Calculated properties

ZrCp(NMe2)3 adsorbed on Ge(100)-(2×1), with one H on each dimer atom (adsorbed as the whole molecule, 0.78 per square nanometre) was studied in r²SCAN+rVV10 (remark: at best metastable, as a reacted form is lower in r2SCAN+rVV10), where its closest-contact distance between adsorbate N and surface H atoms not bonded to each other equals 2.33 angstrom, its maximum adsorption-induced Zr–C bond length change equals -0.018 angstrom and its maximum adsorption-induced Zr–N bond length change equals 0.011 angstrom.